Calculated properties

According to HSE06, W on Hf's site next to a vacancy of Zr in HfZrO4 in Pc (an ordered alloy) (remark: v_Zr can rearrange into a lower defect; a level of W_Hf–v_Zr may be missing) has a pair binding energy (W(Hf)[2+] + Vac(Zr)[2-] ⇌ (W(Hf)–Vac(Zr))[0], positive if bound) of 1.22 eV, a pair binding energy (W(Hf)[2+] + Vac(Zr)[4-] ⇌ (W(Hf)–Vac(Zr))[2-], positive if bound) of 1.82 eV, a pair binding energy (W(Hf)[+] + Vac(Zr)[4-] ⇌ (W(Hf)–Vac(Zr))[3-], positive if bound) of 1.18 eV and a pair binding energy (W(Hf)[0] + Vac(Zr)[4-] ⇌ (W(Hf)–Vac(Zr))[4-], positive if bound) of 0.23 eV. According to HSE06, a pair made of Si incorporated on the Ga sublattice and a N vacancy defect in α-gallium nitride has a pair binding energy (Si(Ga)[+] + Vac(N)[+] ⇌ (Si(Ga)–Vac(N))[2+], positive if bound) of -1.35 eV, a pair binding energy (Si(Ga)[+] + Vac(N)[0] ⇌ (Si(Ga)–Vac(N))[+], positive if bound) of -0.54 eV and a pair binding energy (Si(Ga)[+] + Vac(N)[-] ⇌ (Si(Ga)–Vac(N))[0], positive if bound) of -0.15 eV.